First-principles data

A substitutional Rh impurity at the Ga site (RhGa) in hexagonal GaN was studied in DD-RSH-CAM, where its distance from the Rh atom to its nearest neighbour, N (charge +2) equals 1.89 Å, its displacement of the Rh atom from the lattice site (charge +2) equals 0.05 Å, its distance from the Rh atom to its nearest neighbour, N (charge +1) equals 1.94 Å, its displacement of the Rh atom from the lattice site (charge +1) equals 0.08 Å, its distance from the Rh atom to its nearest neighbour, N (charge 0) equals 1.99 Å and its displacement of the Rh atom from the lattice site (charge 0) equals 0.03 Å. A substitutional Rh impurity at the Si site (RhSi) in Si2ON2 (space group Cmc21) was studied in DFT (r2SCAN), where its distance from the Rh atom to its nearest neighbour, N (charge -4) equals 2.09 Å and its displacement of the Rh atom from the lattice site (charge -4) equals 0.73 Å.